{"compound": "body-centered cubic niobium", "system": "point defect Mn_Nb, 1-in-54 replacement", "method": "PBEsol", "density of states within about 0.4 eV of the Fermi level [states/eV per atom]": 1.323}